Computed values

With PET-OMat-S (machine-learned potential), we obtain for AsTe2 (C2/m, No. 12) a volume of 30.1 A^3/atom. With SevenNet-0 (machine-learned potential), we obtain for Si4CGe3 (Amm2) a volume of 18.7 A^3/atom.